Calculated properties

When the hafnium copper silicide Hf4CuSi4 in C2/m, #12 (r2SCAN-optimized geometry with lattice parameters b < c < a) is calculated with r²SCAN + SOC + Boltzmann transport with a constant mean free path (remark: the same calculation in r2SCAN missed its lab check), the apparent carrier concentration from the magnitude of the mean Hall coefficient at 295 K is 0.940 ×10²² cm⁻³ and the ratio of Hall mobility to mean free path (in nm) at 295 K is 3.06 cm2/V·s.

We ran r²SCAN + Boltzmann transport with a constant mean free path on the strontium nickel antimonide SrNi2Sb2 in I4/mmm, #139 (r2SCAN-relaxed structure) (remark: this method missed its lab check) and found that its apparent carrier concentration from the magnitude of the mean Hall coefficient at 295 K is 4.60 ×10²² cm⁻³ and its ratio of Hall mobility to mean free path (in nm) at 295 K is 0.938 cm2/V·s.

When A7 phosphorus (r2SCAN-relaxed structure) is calculated with LAK + Boltzmann transport with a constant mean free path (remark: the same calculation in r2SCAN missed its lab check; without dispersion, so weakly bound layers or chains may lie too far apart; the mean Hall coefficient's sign depends on the scattering that is assumed), the apparent carrier concentration from the magnitude of the mean Hall coefficient at 295 K is 0.395 ×10²² cm⁻³ and the ratio of Hall mobility to mean free path (in nm) at 295 K is 2.91 cm2/V·s.

We ran r²SCAN + Boltzmann transport with a constant mean free path on LuOs2 intermetallic in P63/mmc, #194 (r2SCAN-relaxed structure) (remark: this method missed its lab check; so anisotropic that a polycrystal's value can lie far from the mean) and found that its apparent carrier concentration from the magnitude of the mean Hall coefficient at 295 K is 4.46 ×10²² cm⁻³ and its ratio of Hall mobility to mean free path (in nm) at 295 K is 1.32 cm2/V·s.

When half-Heusler MgCuSn (r2SCAN-relaxed structure) is calculated with r²SCAN + SOC + Boltzmann transport with a constant mean free path (remark: the same calculation in r2SCAN missed its lab check), the apparent carrier concentration from the magnitude of the mean Hall coefficient at 295 K is 3.11 ×10²² cm⁻³ and the ratio of Hall mobility to mean free path (in nm) at 295 K is 1.84 cm2/V·s.

When lanthanum sesquicarbide in I-43d, #220 (r2SCAN-relaxed structure) is calculated with HSE06 + Boltzmann transport with a constant mean free path (remark: the same calculation in r2SCAN missed its lab check), the apparent carrier concentration from the magnitude of the mean Hall coefficient at 295 K is 1.75 ×10²² cm⁻³ and the ratio of Hall mobility to mean free path (in nm) at 295 K is 0.584 cm2/V·s.

When Pt2In3 intermetallic in P-3m1, #164 (r2SCAN-relaxed structure) is calculated with PBEsol + Boltzmann transport with a constant mean free path (remark: the same calculation in r2SCAN missed its lab check), the apparent carrier concentration from the magnitude of the mean Hall coefficient at 295 K is 1.41 ×10²² cm⁻³ and the ratio of Hall mobility to mean free path (in nm) at 295 K is 2.45 cm2/V·s.

When LiPdIn2 intermetallic in Fm-3m, #225 (r2SCAN-relaxed structure) is calculated with HSE06 + Boltzmann transport with a constant mean free path (remark: the same calculation in r2SCAN missed its lab check), the apparent carrier concentration from the magnitude of the mean Hall coefficient at 295 K is 2.81 ×10²² cm⁻³ and the ratio of Hall mobility to mean free path (in nm) at 295 K is 1.80 cm2/V·s.

We ran LAK + Boltzmann transport with a constant mean free path on CrB-type niobium monoboride in Cmcm, #63 (DFT-r2SCAN optimised structure, c0 < a0 < b0) (remark: the same calculation in r2SCAN missed its lab check) and found that its apparent carrier concentration from the magnitude of the mean Hall coefficient at 295 K is 1.04 ×10²² cm⁻³ and its ratio of Hall mobility to mean free path (in nm) at 295 K is 4.14 cm2/V·s.

When orthorhombic ruthenium diboride (r2SCAN-optimized geometry with lattice parameters a < c < b) is calculated with LAK + Boltzmann transport with a constant mean free path (remark: the same calculation in r2SCAN missed its lab check), the apparent carrier concentration from the magnitude of the mean Hall coefficient at 295 K is 10.9 ×10²² cm⁻³ and the ratio of Hall mobility to mean free path (in nm) at 295 K is 0.292 cm2/V·s.

We ran r²SCAN + Boltzmann transport with a constant mean free path on the strontium copper arsenide SrCu2As2 in I4/mmm, #139 (r2SCAN-relaxed structure) (remark: this method missed its lab check) and found that its apparent carrier concentration from the magnitude of the mean Hall coefficient at 295 K is 1.65 ×10²² cm⁻³ and its ratio of Hall mobility to mean free path (in nm) at 295 K is 1.95 cm2/V·s.

When La3Ir2 intermetallic in R-3, #148 (r2SCAN-relaxed structure) is calculated with PBEsol + Boltzmann transport with a constant mean free path (remark: the same calculation in r2SCAN missed its lab check; the structure isn't fully relaxed), the apparent carrier concentration from the magnitude of the mean Hall coefficient at 295 K is 1.04 ×10²² cm⁻³ and the ratio of Hall mobility to mean free path (in nm) at 295 K is 2.03 cm2/V·s.

We ran PBEsol + Boltzmann transport with a constant mean free path on LaRh3 intermetallic in P63/mmc, #194 (r2SCAN-relaxed structure) (remark: the same calculation in r2SCAN missed its lab check) and found that its apparent carrier concentration from the magnitude of the mean Hall coefficient at 295 K is 8.37 ×10²² cm⁻³ and its ratio of Hall mobility to mean free path (in nm) at 295 K is 0.560 cm2/V·s.

We ran r²SCAN + Boltzmann transport with a constant mean free path on antiperovskite La3PbC (r2SCAN-relaxed structure) (remark: this method missed its lab check) and found that its apparent carrier concentration from the magnitude of the mean Hall coefficient at 295 K is 0.749 ×10²² cm⁻³ and its ratio of Hall mobility to mean free path (in nm) at 295 K is 3.34 cm2/V·s.

We ran r²SCAN + Boltzmann transport with a constant mean free path on the hafnium nickel silicide Hf2Ni3Si4 in Cmce, #64 (r2SCAN-optimized geometry with lattice parameters a < c < b) (remark: this method missed its lab check; so anisotropic that a polycrystal's value can lie far from the mean) and found that its apparent carrier concentration from the magnitude of the mean Hall coefficient at 295 K is 2.10 ×10²² cm⁻³ and its ratio of Hall mobility to mean free path (in nm) at 295 K is 1.46 cm2/V·s.

We ran LAK + Boltzmann transport with a constant mean free path on CaCu2Sn2 intermetallic in C2/m, #12 (r2SCAN-optimized geometry with lattice parameters b < c < a) (remark: the same calculation in r2SCAN missed its lab check) and found that its apparent carrier concentration from the magnitude of the mean Hall coefficient at 295 K is 2.70 ×10²² cm⁻³ and its ratio of Hall mobility to mean free path (in nm) at 295 K is 1.56 cm2/V·s.

When pyrite-type nickel diphosphide (r2SCAN-relaxed structure) is calculated with r²SCAN + Boltzmann transport with a constant mean free path (remark: this method missed its lab check; its Fermi surface is small, so slight doping could change this greatly; it has a gap, or nearly one, in some functional, so may be no metal), the apparent carrier concentration from the magnitude of the mean Hall coefficient at 295 K is 0.0264 ×10²² cm⁻³ and the ratio of Hall mobility to mean free path (in nm) at 295 K is 11.1 cm2/V·s.

When LaNiGa2 intermetallic in Cmmm, #65 (r2SCAN-optimized geometry with lattice parameters a < c < b) is calculated with PBEsol + Boltzmann transport with a constant mean free path (remark: the same calculation in r2SCAN missed its lab check; so anisotropic that a polycrystal's value can lie far from the mean), the apparent carrier concentration from the magnitude of the mean Hall coefficient at 295 K is 6.44 ×10²² cm⁻³ and the ratio of Hall mobility to mean free path (in nm) at 295 K is 0.728 cm2/V·s.

We ran r²SCAN + Boltzmann transport with a constant mean free path on NaAg2 intermetallic in Fd-3m, #227 (r2SCAN-relaxed structure) (remark: this method missed its lab check) and found that its apparent carrier concentration from the magnitude of the mean Hall coefficient at 295 K is 3.65 ×10²² cm⁻³ and its ratio of Hall mobility to mean free path (in nm) at 295 K is 1.25 cm2/V·s.

When koutekite (Cu5As2) (DFT-r2SCAN optimised structure, c0 < a0 < b0) is calculated with HSE06 + Boltzmann transport with a constant mean free path (remark: the same calculation in r2SCAN missed its lab check), the apparent carrier concentration from the magnitude of the mean Hall coefficient at 295 K is 5.56 ×10²² cm⁻³ and the ratio of Hall mobility to mean free path (in nm) at 295 K is 0.750 cm2/V·s.

We ran r²SCAN + SOC + Boltzmann transport with a constant mean free path on Nb5Ga13 intermetallic in Cmmm, #65 (DFT-r2SCAN optimised structure, c0 < a0 < b0) (remark: the same calculation in r2SCAN missed its lab check; so anisotropic that a polycrystal's value can lie far from the mean) and found that its apparent carrier concentration from the magnitude of the mean Hall coefficient at 295 K is 0.829 ×10²² cm⁻³ and its ratio of Hall mobility to mean free path (in nm) at 295 K is 2.62 cm2/V·s.

We ran r²SCAN + SOC + Boltzmann transport with a constant mean free path on costibite CoSbS in Pmn21 (r2SCAN structure, axes a < b < c) (remark: the same calculation in r2SCAN missed its lab check; its Fermi surface is small, so slight doping could change this greatly; it has a gap, or nearly one, in some functional, so may be no metal) and found that its apparent carrier concentration from the magnitude of the mean Hall coefficient at 295 K is 0.0684 ×10²² cm⁻³ and its ratio of Hall mobility to mean free path (in nm) at 295 K is 1.71 cm2/V·s.

We ran LAK + Boltzmann transport with a constant mean free path on niobium trisulfide-HP (relaxed using the r2SCAN functional, b the shortest axis and c the longest) (remark: the same calculation in r2SCAN missed its lab check; without dispersion, so weakly bound layers or chains may lie too far apart; so anisotropic that a polycrystal's value can lie far from the mean; numerically unsure, as it hardly conducts in one direction) and found that its apparent carrier concentration from the magnitude of the mean Hall coefficient at 295 K is 0.384 ×10²² cm⁻³.

When the yttrium copper germanide Y3Cu4Ge4 in Immm, #71 (r2SCAN-relaxed structure, a < b < c) is calculated with r²SCAN + SOC + Boltzmann transport with a constant mean free path (remark: the same calculation in r2SCAN missed its lab check; so anisotropic that a polycrystal's value can lie far from the mean), the apparent carrier concentration from the magnitude of the mean Hall coefficient at 295 K is 0.730 ×10²² cm⁻³ and the ratio of Hall mobility to mean free path (in nm) at 295 K is 2.81 cm2/V·s.

We ran LAK + Boltzmann transport with a constant mean free path on HfAg intermetallic in P4/nmm, #129 (r2SCAN-relaxed structure) (remark: the same calculation in r2SCAN missed its lab check) and found that its apparent carrier concentration from the magnitude of the mean Hall coefficient at 295 K is 4.52 ×10²² cm⁻³ and its ratio of Hall mobility to mean free path (in nm) at 295 K is 0.945 cm2/V·s.

When LuNiSn in Pnma (r2SCAN structure, axes b < a < c) is calculated with r²SCAN + SOC + Boltzmann transport with a constant mean free path (remark: the same calculation in r2SCAN missed its lab check), the apparent carrier concentration from the magnitude of the mean Hall coefficient at 295 K is 2.73 ×10²² cm⁻³ and the ratio of Hall mobility to mean free path (in nm) at 295 K is 1.32 cm2/V·s.

When tetragonal yttrium disilicide (r2SCAN-relaxed structure) is calculated with HSE06 + Boltzmann transport with a constant mean free path (remark: the same calculation in r2SCAN missed its lab check), the apparent carrier concentration from the magnitude of the mean Hall coefficient at 295 K is 3.06 ×10²² cm⁻³ and the ratio of Hall mobility to mean free path (in nm) at 295 K is 1.62 cm2/V·s.

When Zr3In in Pm-3m (r2SCAN structure) is calculated with r²SCAN + Boltzmann transport with a constant mean free path (remark: this method missed its lab check), the apparent carrier concentration from the magnitude of the mean Hall coefficient at 295 K is 1.70 ×10²² cm⁻³ and the ratio of Hall mobility to mean free path (in nm) at 295 K is 2.46 cm2/V·s.

We ran r²SCAN + Boltzmann transport with a constant mean free path on Y3Ru intermetallic in Pnma, #62 (DFT-r2SCAN optimised structure, c0 < a0 < b0) (remark: this method missed its lab check; the bands' parts of the mean Hall coefficient nearly cancel, so unequal scattering could change even its sign) and found that its apparent carrier concentration from the magnitude of the mean Hall coefficient at 295 K is 2.64 ×10²² cm⁻³ and its ratio of Hall mobility to mean free path (in nm) at 295 K is 0.661 cm2/V·s.

We ran r²SCAN + SOC + Boltzmann transport with a constant mean free path on the tungsten nickel boride W3NiB3 in Cmcm, #63 (r2SCAN-relaxed structure, a < b < c) (remark: the same calculation in r2SCAN missed its lab check) and found that its apparent carrier concentration from the magnitude of the mean Hall coefficient at 295 K is 2.46 ×10²² cm⁻³ and its ratio of Hall mobility to mean free path (in nm) at 295 K is 1.60 cm2/V·s.

When L12 NbRu3 (r2SCAN-relaxed structure) is calculated with HSE06 + Boltzmann transport with a constant mean free path (remark: the same calculation in r2SCAN missed its lab check), the apparent carrier concentration from the magnitude of the mean Hall coefficient at 295 K is 8.44 ×10²² cm⁻³ and the ratio of Hall mobility to mean free path (in nm) at 295 K is 1.50 cm2/V·s.

When α2-Au3Zn (DFT structure at the r2SCAN level, a axis longest and c shortest) is calculated with r²SCAN + SOC + Boltzmann transport with a constant mean free path (remark: the same calculation in r2SCAN missed its lab check), the apparent carrier concentration from the magnitude of the mean Hall coefficient at 295 K is 1.35 ×10²² cm⁻³ and the ratio of Hall mobility to mean free path (in nm) at 295 K is 2.28 cm2/V·s.